First-principles data

Within DFT (PBE), the (001) face of orthorhombic CrGeTe2 [Pnnm, no. 58] (d_slab = 6.1 Å) is found to have a DOS near E_F (about ±0.2 eV) of 0.473 states/eV per atom, a spin polarization near E_F of 72.38 % and a highest spin magnetic moment among all atomic sites of 3.486 μ_B. Within WC, the (0001) face of hexagonal close-packed Pb (d_slab = 5.8 Å) is found to have a DOS near E_F (about ±0.2 eV) of 0.479 states/eV per atom. Within DFT (PBE), the (010) surface of V3Ga [Cmmm] (4.2 Å film) is found to have a DOS near E_F (about ±0.2 eV) of 1.111 states/eV per atom. Within DFT (PBEsol), hexagonal Ti3Pb intermetallic [P6_3/mmc, no. 194] is found to have a DOS near E_F (about ±0.2 eV) of 1.107 states/eV per atom. Within WC, MnP-type ZrTe is found to have a DOS near E_F (about ±0.2 eV) of 0.431 states/eV per atom. The (010) face of orthorhombic WSiGe [Pmmn, no. 59] (d_slab = 8.1 Å) was studied in revPBE, where its DOS near E_F (about ±0.2 eV) equals 0.693 states/eV per atom. Within DFT (LDA), the (10-11) surface of Ag [R-3m] (12.3 Å film) is found to have a DOS near E_F (about ±0.2 eV) of 0.284 states/eV per atom. Within DFT (PBE), the (10-10) face of trigonal hafnium tantalum carbide HfTa2C3 [P-3m1, no. 164] (d_slab = 8.3 Å) is found to have a DOS near E_F (about ±0.2 eV) of 0.346 states/eV per atom. Within DFT (PBE), the (110) face of tetragonal Nb3Ta2CN4 [I4/mmm, no. 139] (d_slab = 8.8 Å) is found to have a DOS near E_F (about ±0.2 eV) of 0.469 states/eV per atom. tetragonal chromium silicide CrSi2 [I4/mmm, no. 139] was studied in DFT (r2SCAN) (remark: doubtful), where its DOS near E_F (about ±0.2 eV) equals 0.062 states/eV per atom. Within DFT (PBE), a (110)-cut slab of manganese zinc sulfide MnZnS2 (around 7 Å thick, {100} surface in the parent cubic setting, substitutional Mg on the outermost Mn sites) is found to have a DOS near E_F (about ±0.2 eV) of 0.081 states/eV per atom, a spin polarization near E_F of 63.37 % and a highest spin magnetic moment among all atomic sites of 4.544 μ_B. The (110) surface of TiAuAg2 [P4/mmm] (4.8 Å film) was studied in DFT (PBEsol), where its DOS near E_F (about ±0.2 eV) equals 0.753 states/eV per atom, its spin polarization near E_F equals 20.23 % and its highest spin magnetic moment among all atomic sites equals 1.005 μ_B. The (110) face of cubic Ni2GaAl intermetallic [Fm-3m, no. 225] (d_slab = 4.1 Å) was studied in WC, where its DOS near E_F (about ±0.2 eV) equals 0.744 states/eV per atom. Within DFT (LDA), the (11-20) face of rhombohedral AlCu intermetallic [R-3m, no. 166] (d_slab = 5.6 Å) is found to have a DOS near E_F (about ±0.2 eV) of 0.377 states/eV per atom. The (101) surface of RuNiSi4 [P4/mmm] (9.6 Å film) was studied in DFT (PBE), where its DOS near E_F (about ±0.2 eV) equals 0.497 states/eV per atom. Within DFT (LDA), the (110) face of orthorhombic IrNi2Au intermetallic [Pmmm, no. 47] (d_slab = 4.3 Å) is found to have a DOS near E_F (about ±0.2 eV) of 1.682 states/eV per atom, a spin polarization near E_F of -17.29 % and a highest spin magnetic moment among all atomic sites of 0.596 μ_B. Within DFT (PBEsol), a (111)-cut slab of CaCd3 intermetallic (about 13 Å thick, with lanthanum in place of the outermost calcium) (remark: doubtful) is found to have a DOS near E_F (about ±0.2 eV) of 0.694 states/eV per atom. Within DFT (PBEsol), the (100) face of FeB-type HfSi (d_slab = 6.8 Å) is found to have a DOS near E_F (about ±0.2 eV) of 0.485 states/eV per atom. The (111) face of cubic MoIr3 intermetallic [Pm-3m, no. 221] (d_slab = 8.9 Å) was studied in LDA (VWN), where its DOS near E_F (about ±0.2 eV) equals 0.714 states/eV per atom. Within DFT (LDA), trigonal Ni2In3 intermetallic [P-3m1, no. 164] is found to have a DOS near E_F (about ±0.2 eV) of 0.322 states/eV per atom. The (110) surface of Mg4Ni3 [C2/m] (11.4 Å film) was studied in AM05, where its DOS near E_F (about ±0.2 eV) equals 0.676 states/eV per atom. Within revPBE, the (100) face of tetragonal V2Al5 intermetallic [P4/mbm, no. 127] (d_slab = 4.5 Å) is found to have a DOS near E_F (about ±0.2 eV) of 1.380 states/eV per atom. Within DFT (r2SCAN), the (11-20) surface of CdNiSe2 [R3m] (6.1 Å film) is found to have a DOS near E_F (about ±0.2 eV) of 0.519 states/eV per atom, a spin polarization near E_F of 38.26 % and a highest spin magnetic moment among all atomic sites of 1.052 μ_B. The (110) face of tetragonal niobium tantalum carbide NbTaC2 [P4/mmm, no. 123] (d_slab = 4.4 Å) was studied in DFT (PBE), where its DOS near E_F (about ±0.2 eV) equals 0.394 states/eV per atom.